Computed values

CHf3N2Nb [Imm2, #44] was studied in optB88-vdW (remark: doubtful: it includes the strain energy of another functional's geometry), where its enthalpy of formation equals -1.39 eV per atom. C2LiO6V [R-3, #148] was studied in DFT-PBEsol, where its calculated E_g equals 0.00 eV. Within DFT-r2SCAN, Co3Rh2 [I4/mmm, #139] is found to have a D(E) averaged from about 0.2 eV below to about 0.2 eV above E_F of 0.947 states/eV per atom, a spin polarisation near the Fermi level of -57.69 % and a largest on-site spin moment of 2.122 Bohr magnetons. Within DFT-r2SCAN, LaOScTe2 [P4/nmm, #129] is found to have an enthalpy of formation of -2.34 eV per atom. AlCu5Zn2 [I4/mmm, #139] was studied in DFT-HSE06 (remark: without LO-TO splitting), where its highest optical phonon frequency at Γ equals 279 cm-1. Within DFT-PBEsol, Cd2PbS4Sn [Pmmm, #47] is found to have a volume per atom of 22.0 Å^3/atom. Within SevenNet-l3i5 (machine-learned potential), C2CoPr [Cc, #9] is found to have an enthalpy of formation of -0.33 eV per atom. Cu2LiS3SeTa [Cm, #8] was studied in DFT-r2SCAN, where its calculated E_g equals 1.98 eV.